First-principles data

1. NaAgS5 (P2/c): r2SCAN+rVV10 shifted to the HSE06 gap refractive index along the b axis at 589 nm 2.22, n(589 nm) at 11° from the a axis 2.31, n at 589 nm along the indicatrix axis 44° from the crystallographic c axis 2.67
2. La5Sb4S (Immm): r2SCAN+rVV10 electric field gradient (EFG) Vzz at sulfur nuclei -1.31 ×10²¹ V/m², EFG asymmetry (S) 0.32, magnitude of e²qQ/h at the S site 2.20 MHz, highest zero-field quadrupole resonance frequency of the S nuclei 1.12 MHz
3. NaAc4Co3O12 (Im-3): r2SCAN+U Co–O nearest-neighbor distance 1.81 Å, Na–O nearest-neighbor distance 2.13 Å, Ac–O nearest-neighbor distance 2.78 Å
4. Nb2Fe5GeB2 (P4/mbm): r2SCAN electric field gradient (EFG) Vzz at niobium nuclei 6.75 ×10²¹ V/m², EFG asymmetry (Nb) 0.27, magnitude of e²qQ/h at the Nb site 52.2 MHz, highest zero-field quadrupole resonance frequency of the Nb nuclei 8.65 MHz, electric field gradient (EFG) Vzz at germanium nuclei 3.27 ×10²¹ V/m², EFG asymmetry (Ge) 0.15
5. Y2Mn3FeSi4 (P-4m2): r2SCAN d ln μ/d ln V of the magnetic moment μ 1.17, bulk modulus under hydrostatic loading 95.7 GPa
6. GeHTe (P-1): r2SCAN+rVV10 effective mass of holes at 3° to the a-axis 0.13 m0, effective mass of holes at 3° to the b-axis 0.64 m0, mh* (2° from c*) 21 m0
7. MgGa2SnN4 (I-42m): r2SCAN occupation n_5p per Sn atom 1.2, centre of gravity of the occupied Sn 5p states with respect to the top of the valence band -3.12 eV, occupation n_2p per N atom 4.4, centre of gravity of the occupied N 2p states with respect to the top of the valence band -2.34 eV
8. ordered Sr0.5Ca0.5Si (Pmc21): r2SCAN plasma energy 2.05 eV, √⟨v_F²⟩ 3.72 ×10⁵ m/s, λ × ρ0 49.8 ×10⁻¹⁶ Ω m², smallest intraband plasma frequency 1.57 eV, maximum plasma frequency 2.50 eV, ρ0λ along the best axis 34.4 ×10⁻¹⁶ Ω m²
9. Rb2InHCl6 (Cm): r2SCAN + SOC valence-band spin splitting 0.00 meV, conduction-band spin splitting 0.00 meV
10. TaNb6Al (Pm-3): r2SCAN Ta 5d contribution to N(EF) in states per eV per Ta atom 0.76, Nb 4d contribution to N(EF) in states per eV per Nb atom 0.87, Al 3p contribution to N(EF) in states per eV per Al atom 0.17
11. ScCu2 (I4/mmm): r2SCAN unscreened free-electron (Drude) plasma energy 4.69 eV, minimum Drude plasma frequency over polarization directions 4.11 eV, lowest plasmon energy 12.90 eV, solar absorptivity of the opaque material 49 %, visible transmittance T_vis at a film thickness of 10 nm 29 %, hyperbolic bandwidth 0.00 eV
12. Cs3V2Cl9 (P63/mmc): r2SCAN + SOC MAE density -0.088 MJ/m³, magnetic anisotropy energy (MAE) -0.11 meV per magnetic atom